Calculated properties

With DFT (r2SCAN), we obtain for ScC (I-42d) a magnetization M of 0.00 μ_B/atom.
Calculations on CsGa2F6 (Fd-3m) with DFT (r2SCAN) yield a magnetization M of 0.00 μ_B/atom.
With r²SCAN+rVV10, we obtain for RbSbS₂ (Cc) a magnetization M of 0.00 μ_B/atom.
Calculations on RuIr₂ZnGa₂Ge₂ (Pnna) with DFT (r2SCAN) yield a magnetization M of 0.00 μ_B/atom.
With DFT (r2SCAN), we obtain for Cu₂SnO₃ (P1̄) a magnetization M of 0.00 μ_B/atom.
With DFT (r2SCAN), we obtain for V₃N (R3̄c) a magnetization M of 0.00 μ_B/atom.
With r²SCAN+rVV10, we obtain for Mg3CdTe4 (P-4m2) a magnetization M of 0.00 μ_B/atom.
With vdW-DF3-opt2, we obtain for Na₄Li₂GeSbS₂ (P4₂/mcm) a magnetization M of 0.00 μ_B/atom.
With r²SCAN+rVV10, we obtain for KVO3 (C2/c) a magnetization M of 0.00 μ_B/atom.
With hybrid DFT (HSE06), we obtain for Be₂PN₃ (Cc) a magnetization M of 0.00 μ_B/atom.
Calculations on Li₂Cd₃GeTe₃Se₂S (P1) with r²SCAN+rVV10 yield a magnetization M of 0.00 μ_B/atom.
With hybrid DFT (HSE06), we obtain for BaInGaS₄ (I4̄) a magnetization M of 0.00 μ_B/atom.
With DFT (r2SCAN), we obtain for La2NiSe2S2 (I4/mmm) a magnetization M of 0.00 μ_B/atom.
Calculations on Sr10Mg5W3Mo2O30 (I4/m) with DFT (r2SCAN) yield a magnetization M of 0.00 μ_B/atom.
Calculations on Li₂Bi₂Nb₂O₉ (P3̄c1) with hybrid DFT (HSE06) yield a magnetization M of 0.00 μ_B/atom.
With DFT (r2SCAN), we obtain for MgMo2B2 (P4/mbm) a magnetization M of 0.00 μ_B/atom.